formula; symmetry; system; functional; density of states within about 0.4 eV of the Fermi level [states/eV per atom]
Zr2Rh2InGa; Amm2; -; DFT-LDA; 0.742
ordered Hf0.5Ti1.5Al; P-3m1; Zr dopant on a Ti site (ZrTi) (14-fold site), 5.56% Zr doping; DFT (PBEsol); 0.989